A (11$\bar{2}$0)-oriented surface of TiNb$_2$N$_3$ (P$\bar{6}$m2) (8.7-Å-thick slab) was studied in r²SCAN, where its E$_{vac}$ − E$_F$ equals 4.03 eV.
Within HISS, a (11$\bar{2}$0)-oriented surface of RhAl$_3$ (P6$_3$/mmc) (8.5-Å-thick slab) is found to have an E$_{vac}$ − E$_F$ of 4.64 eV.
A (1 0 0)-oriented surface of MgMnGe (P4/nmm) (5.7-Å-thick slab) was studied in LDA, where its E$_{vac}$ − E$_F$ equals 4.08 eV.
Within GGA-PBEsol, a (0001)-oriented surface of Ti$_2$W$_3$ (R$\bar{3}$m) (4.6-Å-thick slab) is found to have an E$_{vac}$ − E$_F$ of 3.59 eV.
A (0 1 0)-oriented surface of FeCoSi (Pnma) (7.4-Å-thick slab) was studied in LDA, where its E$_{vac}$ − E$_F$ equals 5.18 eV.
Within HSE12, a (0 1 0)-oriented surface of V$_4$NiGa (Cmmm) (18.6-Å-thick slab) is found to have an E$_{vac}$ − E$_F$ of 4.56 eV.
Within HSE, a (0 0 1)-oriented surface of UWC$_2$ (Pnma) (11.0-Å-thick slab) is found to have an E$_{vac}$ − E$_F$ of 5.01 eV.
A (0 0 1)-oriented surface of PdSbF$_6$ (Fm$\bar{3}$m) (4.2-Å-thick slab) was studied in GGA-PBEsol, where its E$_{vac}$ − E$_F$ equals 6.74 eV.
Within HSE, a (0 1 0)-oriented surface of Hf$_3$Ti$_2$TaN$_6$ (C2/m) (4.7-Å-thick slab) is found to have an E$_{vac}$ − E$_F$ of 3.24 eV.
Within GGA-PBEsol, a (0 1 0)-oriented surface of NbCoAl (Pnma) (7.7-Å-thick slab) is found to have an E$_{vac}$ − E$_F$ of 4.64 eV.
A (0 0 1)-oriented surface of TiTa$_2$Ge$_3$Si$_3$ (C2) (6.7-Å-thick slab) was studied in GGA-PBEsol, where its E$_{vac}$ − E$_F$ equals 4.34 eV.
Within r²SCAN, a (11$\bar{2}$0)-oriented surface of BaRhPd$_2$Ga$_4$ (R$\bar{3}$m) (8.5-Å-thick slab) is found to have an E$_{vac}$ − E$_F$ of 3.74 eV.
The (10-10) surface of Sc3AsS2 (P-3m1) (9.6 Å film) was studied in r²SCAN, where its E$_{vac}$ − E$_F$ equals 3.61 eV.
A (1 0 0)-oriented surface of In$_3$Sn (I4/mmm) (7.0-Å-thick slab) was studied in r²SCAN, where its E$_{vac}$ − E$_F$ equals 4.25 eV.
Within HSE12, the (010) surface of Mg2Y2Cu (Ibam) (13.5 Å film) is found to have an E$_{vac}$ − E$_F$ of 2.91 eV.
Within r2SCAN+D3(BJ), an atomically thin sheet of NbMoSe$_3$Te (Pmn2$_1$) (3L) (remark: doubtful) is found to have an E$_{vac}$ − E$_F$ of 5.62 eV.